{"formula": "In6SbAs4P", "sg": "Cm", "case": "neutral Sb-on-In antisite (site 4 of 4), 36-atom cell, from the pure elements", "xc": "r²SCAN", "remark": "doubtful: it includes the strain energy of another functional's geometry", "defect formation energy [eV]": 1.93}
{"formula": "monoclinic ordered In0.5Al0.5P0.5As0.5", "sg": "Pm", "case": "neutral missing P atom (site 1 of 3), 24-atom cell, from the pure elements", "xc": "r²SCAN", "remark": "doubtful", "defect formation energy [eV]": 3.68}
{"formula": "trigonal CSi3", "sg": "P3m1", "case": "neutral interstitial C, 36-atom cell, Si-rich", "xc": "MACE-MPA-0 (machine-learned potential)", "defect formation energy [eV]": 0.39}
{"formula": "CuPt-ordered In0.5Ga0.5As", "case": "neutral As-on-Ga antisite defect, 28-atom cell, from the pure elements", "xc": "PET-OMat-S (machine-learned potential)", "defect formation energy [eV]": 1.51}
{"formula": "MgZnO2", "sg": "Pmc21", "case": "neutral Mg vacancy, 32-atom cell, from the pure elements", "xc": "MACE-MPA-0 (machine-learned potential)", "defect formation energy [eV]": 6.71}
{"formula": "tetragonal CCr2NW2", "sg": "P4mm", "case": "neutral C-on-N antisite defect, 24-atom cell, from the pure elements", "xc": "GGA-PBE", "defect formation energy [eV]": 0.36}
{"formula": "rhombohedral Au5Sb", "sg": "R32", "case": "neutral N at an interstitial site, 24-atom cell, Au-rich", "xc": "GGA-PBEsol", "defect formation energy [eV]": 2.92}
{"formula": "tetragonal CrN2Ti", "sg": "P4/mmm", "case": "neutral missing N atom (next to 2 Cr and 4 Ti), 32-atom cell, from the pure elements", "xc": "GGA-PBE", "defect formation energy [eV]": 1.98}
{"formula": "hexagonal TiAl (titanium aluminide)", "sg": "P-6m2", "case": "neutral missing Ti atom, 36-atom cell, Al-rich", "xc": "PET-OMat-S (machine-learned potential)", "defect formation energy [eV]": 1.64}
{"formula": "rock-salt lithium fluoride", "case": "neutral interstitial Li, 54-atom cell, Li-rich", "xc": "GGA-PBEsol", "defect formation energy [eV]": 5.08}
{"formula": "orthorhombic ordered W0.75Mo0.25", "sg": "Cmmm", "case": "neutral missing Mo atom, 36-atom cell, W-rich", "xc": "GGA-PBE", "defect formation energy [eV]": 3.20}
{"formula": "monoclinic ordered Si0.5Ge0.5", "sg": "Cm", "case": "neutral Cu at an interstitial site, 30-atom cell, Si-rich", "xc": "MACE-MPA-0 (machine-learned potential)", "defect formation energy [eV]": 1.29}
{"formula": "ordered Mo0.5W0.5S2", "case": "neutral S-on-W antisite defect in a sheet, 36-atom cell, from the pure elements", "xc": "SevenNet-0 (machine-learned potential)", "defect formation energy [eV]": 4.51}
{"formula": "NbWS4", "sg": "P-6m2", "case": "neutral Nb-on-W antisite, 24-atom cell, from the pure elements", "xc": "DFT-LDA", "remark": "doubtful: it includes the strain energy of another functional's geometry", "defect formation energy [eV]": -0.86}
{"formula": "In2Bi", "sg": "P63/mmc", "case": "neutral In vacancy (11-fold site), 36-atom cell, In-rich", "xc": "GGA-PBEsol", "defect formation energy [eV]": 0.53}
{"formula": "trigonal ordered GaSe0.75S0.25", "sg": "P3m1", "case": "neutral Se-on-S antisite defect, 32-atom cell, from the pure elements", "xc": "DFT-LDA", "remark": "doubtful: it includes the strain energy of another functional's geometry", "defect formation energy [eV]": 0.23}